| crystal | symmetry | method | formation energy from the elements [eV per atom] |
|---|---|---|---|
| Ba2TiHfO6 | Fm-3m | revPBE | -3.2 |
| Cs₃Ni₂F₇ | I4/mmm | PBE+U | -2.7 |
| ordered In₀.₅Ga₀.₂₅Al₀.₂₅P | P-42m | PBE | -0.4 |
| LaYSc₂O₆ | I-42m | PBEsol | -3.5 |